First-principles data

Compound  Space group  System  Functional  Remark  Result  experimental value
Al2AsSb  R-3m  -  DFT-r2SCAN  -  a-axis lattice constant 3.812 Å; cell length c 19.82 Å; ρ_calc 5.006 g cm⁻³; mean distance to the closest neighbouring atom 2.697 Å; average distance from As to its 6 nearest neighbors 2.638 Å  -
InPd4Sb3  Imm2  -  r2SCAN+SOC  doubtful: it includes the strain energy of another functional's geometry  E_f -0.47 eV/atom  -
Pd₄Ni  I4/mmm  (001) surface plane, 9.3 Å film  DFT-PBEsol  -  surface formation energy 1.88 J/m2  -
Ag₄Cu₄Ti₂SeS₇  Cm  far pair  DFT-PBEsol  -  computed widest band gap in the vicinity of the Fermi level 1.441 eV; computed E_gap (HOMO-LUMO) 1.441 eV  -
MgLaAgSi2  I-4m2  -  DFT-PBEsol  -  K0 85 GPa  -
Sn₂Ge₃SeTe₄  Imm2  (100) surface plane, 4.2 Å film  TM  -  computed smallest direct gap 0.396 eV  -
YNb2O6  C2/m  (010) surface, 3.8 Å film  DFT-PBEsol  -  N(E) within ~0.2 eV of EF 0.319 states/eV per atom  -
Mn₈CN  Fm-3m  -  DFT-PBEsol  doubtful  cell volume per atom 10.2 Å³ per atom  -
Mg3Cd3S4Te2  Cm  Zn substituting for Mg (site 1 of 3), 1 in 9  r2SCAN+rVV10+SOC  doubtful: it includes the strain energy of another functional's geometry  substitution energy 1.50 eV  -
FeCo3B4  Cmc21  -  PET-OMat-S (machine-learned potential)  -  E_f -0.36 eV/atom  -
La2Cu4Zn3In  P-4m2  neutral Cu vacancy (site 2 of 3), 30-atom cell  DFT-r2SCAN  -  average outward displacement of the defect's nearest neighbors -0.142 Å; max. displacement of host atoms 0.147 Å  -
La₂Ta₄SiGe₃C₂  I4mm  -  DFT-r2SCAN  -  cell volume per atom 18.0 Å³ per atom  -
Zr3B4  Immm  (100) surface, 8.0 Å film  SOGGA  -  N(E) within ~0.2 eV of EF 0.496 states/eV per atom  -
CaNb3O6  Immm  Ta substituting for Nb (6-fold site), 1 in 12  DFT-r2SCAN  -  a-axis lattice constant 6.669 Å; b 7.088 Å; cell length c 10.28 Å; average bond length at the dopant site (6 nearest neighbors) 2.057 Å; volume change per atom -0.087 %  -
FrK₂H₃  P-3m1  (11-20) surface plane, 8.3 Å film  DFT-HSE06  -  computed band gap 3.05 eV  -
Ca₅Ag₄Zn  P4/mmm  (101) surface plane, 14.3 Å film  DFT-PBEsol  -  N(E) within ~0.2 eV of EF 0.692 states/eV per atom  -
Cu₂Sn₂As₂PSb  P1  -  PET-OMat-S (machine-learned potential)  -  G_VRH 14.37 GPa; aggregate Young's modulus Y (VRH) 39.83 GPa; frequency of the highest optical mode at Γ in the computed cell 317.9 cm^-1; energy relative to the composition-weighted average of Cu₂Sn₂P₃Sb and Cu₂Sn₂As₃Sb in their C2 forms -2.443 meV atom⁻¹; Poisson's ratio (Hill) 0.386; polycrystalline longitudinal sound velocity 3.745 km/s  -
La₈As₃P₃N  R-3m  neutral point defect As_P, 30-atom cell, from the pure elements  PET-OMat-S (machine-learned potential)  -  E_form 0.15 eV  -
Y₂C₃N₆  P-1  point defect Pd_Y, 1 in 6  SevenNet-l3i5 (machine-learned potential)  -  substitution energy 7.95 eV  -
Mn₂Au₉Ag  P4/mmm  neutral point defect V_Mn, 24-atom cell  SOGGA  not the ground state  N(E) within ~0.4 eV of EF 0.425 states/eV per atom; spin polarization near the Fermi level -26.65 %; total spin magnetic moment of the cell 13.92 μB; maximum spin magnetic moment on a single atom 4.158 μB  -
AlB₃N₂P₂  Cm  two-dimensional structure, 1 layer  r2SCAN+D3(BJ)  -  E_f -0.36 eV/atom  -
AgCu  P2₁/m  (001) surface plane, 12.0 Å film  DFT-r2SCAN  -  mean distance to the closest neighbouring atom 2.560 Å; z_max − z_min of the slab's atomic positions 10.69 Å; shortest nearest-neighbor distance 2.455 Å  -
TaRu₅  C2/c  -  vdW-DF3-opt1  -  N(E) within ~0.4 eV of EF 1.000 states/eV per atom  -
AgCu₅  Amm2  -  EAM (force field)  -  K0 134 GPa  -
MgY₂S₃  I4/mmm  -  vdW-DF3-opt2  doubtful: it includes the strain energy of another functional's geometry  E_f -1.99 eV/atom  -
K₂CoV₂O₇  P-42₁m  point defect N_O (next to 2 V), 1 in 14  DFT-PBEsol  -  total spin magnetic moment of the cell 7 μB; maximum spin magnetic moment on a single atom 2.531 μB  -
NaBa₃Ru₂O₉  P-3m1  neutral point defect Cᵢ, 30-atom cell  rMS-RPBEl  -  N(E) within ~0.4 eV of EF 0.495 states/eV per atom  -
Ti₂V₂GeSi  P4mm  neutral point defect v_Ti (next to 1 Ge and 4 Si), 24-atom cell, from the pure elements  DFT-PBEsol  -  E_form 4.14 eV  -
BaH₂At  Cm  -  optB86b-vdW  -  computed widest band gap in the vicinity of the Fermi level 2.862 eV; computed E_gap (HOMO-LUMO) 2.862 eV  -
Ta₂Mo₂Se₇Te  Pm  neutral point defect V_Ta (next to 4 Se and 2 Te), 24-atom cell  rVV10  -  N(E) within ~0.4 eV of EF 0.567 states/eV per atom  -
Sb₂Se₃  P2₁/c  two-dimensional structure, 2 layers  HSE06+D3(BJ)  -  conduction band minimum below the vacuum level 4.05 eV  Sb2Se3 (Pnma): electron affinity 4.15 eV
RuIrCo₄  Amm2  (010) surface plane, 7.8 Å film  DFT (LDA)  -  computed band gap 0.00 eV  -